compound & case & theory & remark & core-level Al 2p3/2 binding energy (from the vacuum level of the adsorbate-free surface, calibrated to one measured line) [eV] \\
\hline
F/a-Al2O3 at 7.2 F atoms nm⁻² & surface Al atom (bonded to F and 3 O, and to Cl of the adsorbate; 3.5 Å below the adsorbate-free surface's top heavy atom) beside intact adsorbed TaCl5, coverage 0.90 per nm² & r2SCAN ΔSCF on r2SCAN+rVV10 geometries & its lab check passed, but had no case like this; one small patch, and a learned potential made the glass; the surface is metastable, as it has a lower form; its calibration, in a metal, may not carry over; a bond of the surface opens & 81.45 \\